Simulation summary

Task: estimate the r2SCAN+rVV10 result for the reaction O-H* + TaCl5 → O-TaCl4* + HCl (first ligand exchange) on hydroxylated monoclinic HfO2(-111) with 2.3 terminal and 2.3 bridging OH/nm² (lateral cell area of 1.31 nm²) (remark: this method missed its lab check on barriers; other bonds change too; the path ends above the lowest product, and the step's own rise may be far lower; the saddle may be that of another motion).
Answer: overall barrier (largest rise from any state to a later one, desorption included) 1.81 eV

Task: estimate the r2SCAN+rVV10//rev-vdW-DF2 result for the step SiH2I2* → SiHI2* + H* on EtCp-precovered CoSi(100) (Co/Si termination, 1.9 EtCp nm⁻²) (lateral cell area: 1.56 nm²) (remark: not checked against measurements; it may split as it lands; the slab's lower magnetic state isn't used).
Answer: reaction energy (each species adsorbed separately) 0.05 eV

Q: What does r²SCAN give for an additional O atom in a-Ta39Al14N47 (average over simulation cells) (remark: not checked against measurements; a most stable site has a host atom moved to another place, and a lower one may have been missed; the glass itself settled at a site, which makes this unsure; a learned potential made the glass)?
A: The zero-point correction to the solution energy at the most stable site (from triplet O2 gas) is 0.05 eV.

Task: estimate the r2SCAN on r2SCAN+rVV10 geometries result for a surface O atom (bonded to 3 Ru, and to Si of the adsorbate; 0.1 Å above the adsorbate-free surface's top heavy atom) beside intact adsorbed SiI4 on Ru(0001) slab with an ordered (2×2) overlayer of O adatoms in threefold hcp positions (¼ monolayer) (coverage = 0.99/nm2) (remark: at best metastable, as a reacted form is lower).
Answer: Bader charge of O (ground state) -1.34 e and Bader charge of O (with the core hole, counting its charge) -0.90 e